formula; symmetry; theory; calculated band gap [eV]
Ca3SnSe4; P4/mmm; LDA; 0.38
VNbO4; C2/m; HSE06; 2.67